First-principles data

crystal  case  method  remark  ¹¹⁵In isotropic hyperfine coupling constant [MHz]  principal value of A(¹¹⁵In) with the smallest magnitude [MHz]  principal value of A(¹¹⁵In) with the second-largest magnitude [MHz]  largest-magnitude principal value of the ¹¹⁵In hyperfine tensor [MHz]
low-density non-crystalline InGaZnO<sub>4</sub> (mass density 5.53 g/cm³)  In atom (neighbours O at 2.06, 2.11, 2.19 and 2.28 Å; H at 1.80 Å; nearest metal Ga at 3.23 Å; 1.8 Å from the defect) at an O vacancy holding one H (charge 0; as H on metal; the missing O was bonded to 4 In; nearest metals In at 2.2 Å, In at 2.3 Å, In at 2.6 Å, In at 2.7 Å and Ga at 3.6 Å)  LAK on r2SCAN geometries  not checked against measurements; a learned potential made the glass; the isotropic part lacks core polarization; this form is never the stable one in HSE06  280  268  269  302